Computed values

| Formula | Symmetry | System | Theory | Remark | Result |
|---|---|---|---|---|---|
| Zr3VC2N2 | R-3m | - | MS-B86bl | not the ground state; doubtful | average DOS within approximately ±0.2 eV of the Fermi level 0.358 states/eV per atom |
| tetragonal CaPdNiP2 (calcium palladium nickel phosphide) | I-4m2 | - | r²SCAN+SOC | - | average DOS within approximately ±0.2 eV of the Fermi level 0.415 states/eV per atom |
| hexagonal intermetallic AuCu | P-6m2 | - | LDA | - | average DOS within approximately ±0.2 eV of the Fermi level 0.293 states/eV per atom; average vF 11.27 10⁵ m/s |
| cubic intermetallic CoZn | Pm-3m | - | HISS | - | average DOS within approximately ±0.2 eV of the Fermi level 0.241 states/eV per atom; spin polarization near the Fermi level -11.31 % |
| tetragonal intermetallic MgPt2In | P4/mmm | - | LDA | - | average DOS within approximately ±0.2 eV of the Fermi level 0.265 states/eV per atom |
| rhombohedral zirconium ditelluride (ZrTe2) | R-3m | - | LDA | - | average DOS within approximately ±0.2 eV of the Fermi level 0.350 states/eV per atom; average vF 5.629 10⁵ m/s |
| tetragonal Pd5GaSe (palladium gallium selenide) | P4/mmm | - | vdW-DF3-opt1 | - | average DOS within approximately ±0.2 eV of the Fermi level 0.542 states/eV per atom |
| monoclinic LaN2 (lanthanum nitride) | C2/c | - | BLYP | - | average DOS within approximately ±0.2 eV of the Fermi level 0.591 states/eV per atom |
| orthorhombic MoWGe2Si2 | Cmmm | - | LDA | - | average DOS within approximately ±0.2 eV of the Fermi level 0.155 states/eV per atom |
| monoclinic intermetallic PtAu3 | C2/m | biaxially strained by -1.2% in the (001) plane | SG4 | - | average DOS within approximately ±0.2 eV of the Fermi level 0.397 states/eV per atom; average vF 7.825 10⁵ m/s; strain energy 1.916 meV/atom; mean in-plane stress (negative in compression) -1.522 GPa |
| cubic LuZr3N4 (lutetium zirconium nitride) | Pm-3m | - | N12-SX | - | average DOS within approximately ±0.2 eV of the Fermi level 0.209 states/eV per atom |
| trigonal intermetallic Zn2Ga2Sn | P-3m1 | constrained to the Au2Ga2Sn lattice | GGA-PBEsol | - | average DOS within approximately ±0.2 eV of the Fermi level 0.392 states/eV per atom; free-carrier plasma energy averaged over all directions 8.898 eV; intraband plasma frequency ωp (E ∥ ab) 8.335 eV; ħω_p,c 9.927 eV; orientation-averaged ρλ product 8.106 10⁻¹⁶ Ω m²; basal-plane ρλ 9.121 10⁻¹⁶ Ω m² |
| TiRh7 | Fm-3m | +3% biaxial strain in the (001) plane | r²SCAN+SOC | - | average DOS within approximately ±0.2 eV of the Fermi level 0.925 states/eV per atom; strain energy 29.89 meV/atom; mean in-plane stress (negative in compression) 10.93 GPa |
| rhombohedral PtSe (platinum selenide) | R3m | - | HSE | - | average DOS within approximately ±0.2 eV of the Fermi level 0.348 states/eV per atom |
| CoSi2 | I4/mcm | - | TM | - | average DOS within approximately ±0.2 eV of the Fermi level 0.335 states/eV per atom |
| orthorhombic intermetallic TaNb2Cr2Mo | Cmmm | under biaxial strain of +2.4% in the (010) plane, other dimensions fixed | HSE | - | average DOS within approximately ±0.2 eV of the Fermi level 0.659 states/eV per atom; strain energy 27.88 meV/atom; mean in-plane stress (negative in compression) 11.27 GPa |
| tetragonal CdSn3Se4 (cadmium tin selenide) | P4/mmm | - | WC | - | average DOS within approximately ±0.2 eV of the Fermi level 0.112 states/eV per atom |
| ZrHfNbN3 | P3m1 | -2.25% biaxial strain in the (0001) plane | r²SCAN+SOC | - | average DOS within approximately ±0.2 eV of the Fermi level 0.331 states/eV per atom; mean in-plane stress (negative in compression) -10.96 GPa |
| hexagonal TiIrGe (titanium iridium germanide) | P-6m2 | uniaxial strain ε = -1.5% along [0001] | rVV10 | - | average DOS within approximately ±0.2 eV of the Fermi level 0.638 states/eV per atom; average vF 4.439 10⁵ m/s |
| trigonal TaZr2W3C3 (tantalum zirconium tungsten carbide) | P3m1 | - | WC | - | average DOS within approximately ±0.2 eV of the Fermi level 0.428 states/eV per atom |
| trigonal VSeTe | P3m1 | - | rVV10 | - | average DOS within approximately ±0.2 eV of the Fermi level 0.838 states/eV per atom; average vF 1.634 10⁵ m/s; spin polarization near the Fermi level 70.46 %; maximum local spin moment 1.194 μB |
| VMo5 | Cmmm | - | MS-PBEl | - | average DOS within approximately ±0.2 eV of the Fermi level 0.514 states/eV per atom |
| tetragonal intermetallic Mn3FeAl4 | P4/mmm | - | vdW-DF-C09 | - | average DOS within approximately ±0.2 eV of the Fermi level 0.740 states/eV per atom; spin polarization near the Fermi level -52.37 %; maximum local spin moment 2.053 μB |
| NaCl-type lanthanum monoxide | - | biaxially strained by +1.5% in the (001) plane | GGA-PBEsol | - | average DOS within approximately ±0.2 eV of the Fermi level 0.512 states/eV per atom; average vF 6.904 10⁵ m/s; free-carrier plasma energy averaged over all directions 6.605 eV; intraband plasma frequency ωp (E ∥ ab) 6.567 eV; ħω_p,c 6.681 eV; orientation-averaged ρλ product 8.664 10⁻¹⁶ Ω m² |